Computed values

optB88-vdW on rev-vdW-DF2 geometries run on bare Ni(111) substrate, ordered monolayer of the phosphonic acid C10H6F17O3P (R-PO(OH)2 → RPO3H* + ½ H2, R = 1H,1H,2H,2H-perfluorodecyl), 2.4 molecules per nm², 1 per cell (remark: this kind of calculation missed its lab check; such changes were mostly too negative; noisy by about 0.05 eV) finished: WF shift vs. uncoated substrate = 0.23 eV
HSE06 on r2SCAN+rVV10 geometries run on N,H-codoped monoclinic ZrO₂ (P21/c) with N on 3.12% and H on 3.12% of anion sites, stress-free, Zr32O60N2H2 cell (remark: not checked against measurements) finished: total energy relative to the ferroelectric orthorhombic phase (Pca21) = -74.6 meV per formula unit
DFT-r2SCAN run on gallium zinc oxide (amorphous, 5 Ga per 1 Zn), O atom (bonded to 3 Ga; 3.81 Å from the defect) at an O vacancy holding one H (charge -1; as H on metal; the missing O was bonded to 2 Ga and 2 Zn; nearest metals Zn at 1.6 Å, Ga at 1.8 Å, Ga at 2.1 Å, Zn at 2.2 Å and Ga at 3.2 Å) (remark: not checked against measurements; a learned potential made the glass; metals trap two of the electrons; without the cell's charged background, about 0.2 eV higher per unit of positive charge; with the core hole its sign may differ) finished: ΔE_B(O 1s, initial state) with respect to the pristine-film O average = 0.57 eV, O 1s binding energy shift in the initial-state approximation, relative to the same atom without the defect = -0.24 eV
ωB97X-D3(BJ) run on gas-phase ligand exchange PtH(MeCp)(CH3)2 + AlH3 → PtH2(MeCp)(CH3) + AlH2(CH3) finished: molar reaction entropy Δ_rS at T = 298 K and p = 1 bar = 21.1 J/(mol K), ZPE correction to ΔH_rxn = 1.9 kJ/mol
HSE06 on r2SCAN geometries run on amorphous In-Ga-Zn-O (In:Ga:Zn = 3:2:1), O atom (bonded to 2 In, 1 Ga and 1 Zn; 3.24 Å from the defect) at interstitial H (charge -1; as H on metal; nearest metals In at 1.8 Å, In at 1.9 Å, Ga at 2.9 Å, Ga at 3.0 Å and Ga at 3.1 Å) (remark: such values missed their lab check; a learned potential made the glass; usually not the lowest form at this charge; includes a lasting rearrangement of the glass) finished: ¹⁷O quadrupole coupling C_Q (eQV_zz/h) = 1.25 MHz
rev-vdW-DF2 run on a bilayer of H-WSTe (Te-W-S from the bottom) on H-WSTe (S-W-Te from the bottom) in AbA CbC stacking, sites lettered from the bottom, anions in capitals (remark: not checked against measurements; sensitive to the choice of valence shells) finished: relative stacking energy (AbA BaB set to zero) = 54.60 meV per unit cell, vdW gap d_vdW (atomic plane to atomic plane) = 3.812 angstrom
DFT-r2SCAN run on wurtzite GaN with Zn on 25% of the cation sites and Mo on 8.33% of the cation sites, stress-free, one quasi-random Ga32Zn12Mo4N48 cell, uniform polarization reversal through the layered hexagonal structure (remark: not checked against measurements; an electronic state is unsure; a structure has almost no gap, so the k-mesh may be too coarse; a structure wasn't relaxed in its final electronic state) finished: barrier height for polarization switching = 335.6 meV per formula unit, energy of the switched state referenced to the as-built state, dopants staying on the same sites = 16.0 meV per formula unit
DFT-r2SCAN run on Ni3Si (space group Pm-3m), L12 structure, in tension along [110], other stresses relaxed finished: ΔV/V_0 at 1% tensile strain = 0.4 %, ΔV/V_0 at 2.5% tensile strain = 1.1 %
one-shot HSE06 on r2SCAN+rVV10 orbitals and geometries run on a free-standing (001) film of 6 cation layers cut from monoclinic (P21/c) Hf0.5Zr0.5O2, Hf and Zr in alternate planes, 2×1 cell, bare, doped with 2 Y for Hf and 1 O vacancy per 53 Å² cell, dopants in the outermost cation layer at the face with the lower vacuum level before doping (remark: the same calculation in r2SCAN+rVV10 missed its lab check) finished: yttrium segregation energy with respect to the slab center (negative values favor segregation) = -0.714 eV per Y
HSE06 on r2SCAN geometries run on gallium zinc oxide (amorphous, 1 Ga per 2 Zn), O atom (bonded to 4 Zn; 3.66 Å from the defect) at an O vacancy holding one H (charge +1; as H on metal; the missing O was bonded to 1 Ga and 3 Zn; nearest metals Ga at 1.7 Å, Zn at 2.2 Å, Zn at 2.3 Å, Zn at 2.6 Å and Zn at 3.4 Å) (remark: such values missed their lab check; a learned potential made the glass) finished: ¹⁷O quadrupole coupling C_Q (eQV_zz/h) = 4.06 MHz
RPBE on rescaled r2SCAN geometries run on Mo (space group Im-3m), Cu-N pair (Cu on Mo's site and interstitial N), 108-site supercell (remark: not checked against measurements; the interaction reaches far, so further shells and periodic images may matter) finished: E_b of the most stable configuration found (E_b > 0 for attraction) = 0.629 eV
DFT-r2SCAN run on β-silicon nitride (space group P6₃/m, no. 176), complex of Hf replacing Si and interstitial O, charge 0 finished: Bader charge of one N atom 3.2 Å from the defect center = -2.31 e, average Bader charge of 2 N atoms 3.5 Å from the defect center = -2.30 e, Bader charge of one N atom 3.7 Å from the defect center = -2.30 e, Bader charge of one Si atom 3.7 Å from the defect center = 3.09 e, Bader charge of one Si atom 3.8 Å from the defect center = 3.09 e, Bader charge of one Si atom 4.0 Å from the defect center = 3.08 e
RPBE//rev-vdW-DF2 run on SiI3N(CH3)2 adsorbed on Si/Ti-terminated C54-TiSi2(131) (axes a < b < c) (remark: the same calculation in rev-vdW-DF2 missed its lab check; an adsorbed state has a lower form, perhaps behind a barrier; some starts fell apart, so it may be short-lived) finished: binding energy to the surface (negative if bound) = -0.38 eV, formation energy relative to CH₄(g), NH₃(g), SiH₄(g), HI(g) and H₂(g) = -0.16 eV
DFT-r2SCAN run on O vacancy in amorphous In-Ga-Sn-Zn oxide (In:Ga:Sn:Zn = 2:1:1:2) (remark: a learned potential made the glass; not checked against measurements; the RPA puts such levels lower in energy; some of its traps are shallow in r2SCAN, and may ionise in a larger cell) finished: standard deviation of the ε(+2/0) transition level across defect sites = 0.34 eV, standard deviation over sites of the transition level ε(+2/0), including any exothermic hop at each charge = 0.26 eV, SD over sites of the +2/0 charge transition level, without a site change between charge states = 0.38 eV
r2SCAN ΔSCF run on h-boron nitride, complex of Al replacing B and a B antisite on the N site, at the measured lattice, charge -2, atom: Al with 2 N at 1.77 Å and 1 B at 1.88 Å, part of the defect (remark: such values missed their lab check, which had only other elements) finished: Al 2p core-level binding energy shift relative to substitutional Al on the B site in charge state 0 = -2.54 eV, initial-state Al 2p binding-energy shift with respect to the Al_B defect with charge 0 = -2.05 eV, final-state component of the Al 2p CLS (vs. Al_B with q = 0) = -0.49 eV
DFT-r2SCAN run on gallium arsenide (GaAs), complex of Si replacing As and an As monovacancy, charge +2, Cs symmetry, local vibrational mode: the 2nd highest of 3 finished: ν_harm = 409 cm^-1, harmonic frequency calculated in the 64-atom host supercell with one k-point = 402 cm^-1, harmonic frequency with the defect's ²⁸Si replaced by ³⁰Si = 398 cm^-1
DFT-HSE06 run on 4H-silicon carbide (space group P6₃mc, no. 186), complex of Al replacing Si and interstitial F, 4H polytype, charge -1, spin 1/2, on the hexagonal site of Si, about C1 symmetry, nucleus: Al with 1 F at 1.77 Å and 3 C at 1.94 to 1.99 Å, part of the defect, 2.44 Å from the atom with the most spin (remark: this charge is never the stable one; the isotropic part lacks core polarization) finished: ²⁷Al isotropic hyperfine coupling constant = -16.4 MHz, b(²⁷Al) = (A_∥ − A_iso)/2 = 6.57 MHz
r2SCAN on r2SCAN+rVV10 geometries run on amorphous Si₂N₂O slab with 1.7 NH₂/nm², 3.4 OH/nm² and 3.4 NH/nm² on its surface, surface N atom (bonded to 2 H, and to O of the adsorbate; donating an H bond to O; 0.7 Å above the adsorbate-free surface's top heavy atom) beside reacted O3 (split into O2 (on Si) and H2NO (with NH2 from the slab, with no bond to the surface)), coverage 0.85 per nm² (remark: one small patch, and a learned potential made the glass; the surface is metastable, as it has a lower form; other products may be lower) finished: ground-state Bader charge of N = -0.33 e
HSE06//r2SCAN+rVV10 run on H-terminated diamond(100)-(2×1), one H per dimer atom, after adsorption of 3.0 HCl per nm², reaction HCl(g) → HCl(surface, split or whole), 1.01 nm² cell (remark: r2SCAN+rVV10 missed its lab check on metals; a rebuilt layer, which a real surface needn't reach) finished: average reaction energy from zero to this coverage = 0.36 eV, average reaction energy from 2.0 per nm² to this coverage = -0.10 eV
r2SCAN with semicore states run on amorphous In-Ga-Zn-O (In:Ga:Zn = 4:1:1), 48 In atoms, defect-free, quenched sample 5 (remark: such values missed their lab check, which had only other elements; a learned potential made the glass) finished: average magnitude of the ¹¹⁵In quadrupole coupling constant C_Q over all In atoms = 223 MHz, average absolute nuclear quadrupole coupling constant (C_Q) of ¹¹⁵In for the 20 sites with 5-fold oxygen coordination = 266 MHz, average absolute nuclear quadrupole coupling constant (C_Q) of ¹¹⁵In for the 28 sites with 6-fold oxygen coordination = 193 MHz
DFT-PBEsol run on SiO₂(101) (α-cristobalite, 4.9 single silanols/nm²), band of the antisymmetric C-H stretch of CH3 bonded to Si (6 modes per cell) at the reacting site before the step O-SiMe3* + WF6 → O-WF5* + SiMe3F (earlier: SiMe3(NMe2) binds at O-H and loses NMe2 as HNMe2), 1.6 nm² cell (remark: not checked against measurements; rough, from few k-points) finished: infrared band strength per cell, summed over the two in-plane axes = 15 km/mol
r2SCAN ΔSCF on HSE06 geometries run on SiO2 on 4H-SiC(11-20), C atom (bonded to 3 Si at 1.75 to 1.78 Å; 2.9 Å from the defect's centre; 1.0 Å into the 4H-SiC from the interface) at a C vacancy (charge 0; 2.2 Å into the 4H-SiC from the interface) in a stack (remark: atoms' shifts narrowly missed their lab check; one small model of the interface; atoms move off their sites) finished: C 1s core-level shift (CLS) referenced to the same atom in the defect-free cell = -3.79 eV
r2SCAN+rVV10 run on H diffusion along the coincidence interface of Rh(111) with two sheets of graphene, matched at 13:16 surface cells, rotated by 13.9°, graphene strained by -1.6% and -1.6% (remark: the same calculation in r2SCAN missed its lab check; an idealized interface) finished: ΔE for moving the solute from its most stable bulk Rh site to the segregation site (negative = downhill) = -0.78 eV
ωB97M-V//ωB97X-D3(BJ) (ωB97X-V for some structures) run on metathesis reaction W(CH₃)₆ + AlH₃ → WH(CH₃)₅ + AlH₂(CH₃) in the gas phase (remark: not checked against measurements) finished: enthalpy of the singlet transition state for step 1 of 2 relative to the separated reactants at 298 K = -20.7 kJ/mol
HSE06 on r2SCAN geometries run on amorphous In-Ga-Zn-O (In:Ga:Zn = 2:3:1), O atom (bonded to 3 Ga; 3.39 Å from the defect) at interstitial H (charge -1; as H on metal; nearest metals In at 1.7 Å, In at 3.0 Å, Ga at 3.1 Å, Ga at 3.3 Å and Ga at 3.6 Å) (remark: such values missed their lab check; a learned potential made the glass; usually not the lowest form at this charge) finished: ¹⁷O quadrupole coupling C_Q (eQV_zz/h) = 5.31 MHz
DD-PBE0 on HSE06 geometries run on baddeleyite-type hafnium oxide, complex of Ba replacing Hf and W replacing Hf, charge -1, spin 1/2, about C1 symmetry finished: spin population summed over all Ba atoms = 0.00 electrons, spin population summed over all Hf atoms = 0.03 electrons, spin population summed over all O atoms = 0.21 electrons, spin population summed over all W atoms = 0.76 electrons
rev-vdW-DF2 run on bare tetragonal SrTiO3(001), SrO-ended, ordered monolayer of the alcohol C18H38O (R-OH → RO* + H*, R = octadecyl, H* on a surface anion) (remark: this kind of calculation missed its lab check) finished: molecular surface concentration (3.3 or 4.95, whichever has the lower energy per molecule) = 3.30 molecules/nm²
LAK on r2SCAN geometries run on indium gallium oxide (amorphous, 2 In per 1 Ga), O atom (bonded to 3 In and 1 Ga at 2.14 to 2.29 Å), defect-free, quenched sample 3 (remark: such values missed their lab check; a learned potential made the glass) finished: ¹⁷O quadrupole coupling C_Q (eQV_zz/h) = 2.60 MHz
RPBE run on cobalt (Co) (space group Fm3̄m, no. 225), He bound to a monovacancy, ferromagnetic, He next to 12 Co finished: lowest of the three local vibrational mode energies of He (host atoms fixed) = 49 meV, He vibrational energy ħω (middle of three modes, frozen host lattice) = 49 meV, highest of the three localised-mode energies of helium (frozen host) = 49 meV
PBEsol on HSE06 geometries run on zircon-type hafnium silicate, Mn replacing Hf, charge 0, spin 3/2, about C2v symmetry, nucleus: Si with 4 O at 1.60 to 1.64 Å, 2.66 Å from the atom with the most spin finished: Voronoi atomic spin population ρ = 0.004 electrons
r2SCAN+rVV10 + harmonic transition-state theory on rescaled rev-vdW-DF2 geometries and vibrations run on inward diffusion of O at the Pd(111) surface, the most weakly bound atom of an adsorbed layer of 10.1 O atoms/nm² (6 per cell), with the others left on the surface, from its most stable site on the surface to that up to 2.15 Å deep (remark: not checked against measurements; the highest saddle may be that of a move along the surface; rough, as the saddle is mainly a motion of other atoms; the saddle leads to a state with another adatom moved) finished: log₁₀(k/s⁻¹) at 200 °C = 4.8, log₁₀(k/s⁻¹) at 300 °C = 6.3, log₁₀(k/s⁻¹) at 400 °C = 7.3
r2SCAN+rVV10 run on Ir(100) + 0.9 S/nm² (adsorbed on the bare surface), reaction 1/2 S2(g) → S(surface), 1.18 nm² cell (remark: this method missed its lab check) finished: average reaction energy from zero to this coverage = -3.82 eV